Relaxed structures from a DFT study of the reaction AlH(CH3)2* → AlH(CH3)* + CH3* on Al-terminated θ-CuAl2(001) precovered with 9.6 Cl per nm²

They can include metastable forms and reference structures, such as a clean host or a free molecule. Learned potentials proposed many of the starting structures, and made any amorphous part.

A slab (Al64Cl14Cu24), relaxed in rev-vdW-DF2 with the first 48 atoms held:
102
Lattice="12.0884 0 0 0 12.0884 0 0 0 27.5" pbc="T T F"
Al 3.979 0.957 6
Al 10.023 0.957 6
Al 0.957 2.065 6
Al 7.001 2.065 6
Al 5.088 3.979 6
Al 11.132 3.979 6
Al 2.065 5.088 6
Al 8.11 5.088 6
Al 3.979 7.001 6
Al 10.023 7.001 6
Al 0.957 8.11 6
Al 7.001 8.11 6
Al 5.088 10.023 6
Al 11.132 10.023 6
Al 2.065 11.132 6
Al 8.11 11.132 6
Cu 0 0 7.218
Cu 6.044 0 7.218
Cu 3.022 3.022 7.218
Cu 9.066 3.022 7.218
Cu 0 6.044 7.218
Cu 6.044 6.044 7.218
Cu 3.022 9.066 7.218
Cu 9.066 9.066 7.218
Al 2.065 0.957 8.435
Al 8.11 0.957 8.435
Al 5.088 2.065 8.435
Al 11.132 2.065 8.435
Al 0.957 3.979 8.435
Al 7.001 3.979 8.435
Al 3.979 5.088 8.435
Al 10.023 5.088 8.435
Al 2.065 7.001 8.435
Al 8.11 7.001 8.435
Al 5.088 8.11 8.435
Al 11.132 8.11 8.435
Al 0.957 10.023 8.435
Al 7.001 10.023 8.435
Al 3.979 11.132 8.435
Al 10.023 11.132 8.435
Cu 0 0 9.653
Cu 6.044 0 9.653
Cu 3.022 3.022 9.653
Cu 9.066 3.022 9.653
Cu 0 6.044 9.653
Cu 6.044 6.044 9.653
Cu 3.022 9.066 9.653
Cu 9.066 9.066 9.653
Al 5.155 3.913 10.745
Al 10.026 0.985 10.838
Al 7.032 2.041 10.835
Al 0.934 2.108 10.798
Al 2.046 5.052 10.794
Al 8.155 5.114 10.82
Al 3.954 6.975 10.815
Al 0.916 8.126 10.843
Al 2.135 11.23 10.77
Al 8.12 11.168 10.849
Al 4.031 0.976 10.913
Al 11.132 3.988 10.88
Al 7.008 8.11 10.861
Al 5.153 10.023 10.852
Al 11.082 10.032 10.876
Al 10.09 7.066 10.976
Cu 12.047 0.116 12.141
Cu 3.057 2.979 12.056
Cu 9.034 3.009 12.093
Cu 6.099 6.06 12.057
Cu 3.096 9.143 12.095
Cu 8.973 9.123 12.082
Cu 6.081 0.033 12.168
Cu 0.06 6.035 12.294
Al 0.896 10.008 12.873
Al 4.165 5 13.064
Al 10.003 4.997 13.18
Al 2.289 7.028 13.158
Al 8.238 7.016 13.243
Al 9.927 11.176 13.24
Al 5.125 2.164 13.267
Al 4.971 7.893 13.313
Al 4.207 10.988 13.334
Al 7.94 1.169 13.405
Al 1.69 1.388 13.369
Al 7.128 4.187 13.386
Al 1.615 4.452 13.486
Al 7.276 10.274 13.634
Al 10.64 1.743 13.721
Al 11.695 6.974 14.528
Cl 2.52 11.839 14.759
Cl 6.76 8.02 14.862
Cl 0.183 9.232 14.899
Cl 1.398 2.905 15.132
Cl 10.432 3.744 15.063
Cl 3.568 7.683 15.159
Cl 5.487 10.789 15.228
Cl 8.888 10.434 15.272
Cl 4.62 2.263 15.365
Cl 11.229 0.581 15.518
Cl 7.833 1.481 15.537
Cl 7.07 4.807 15.467
Cl 9.766 7.146 15.56
Cl 0.856 6.029 16.033
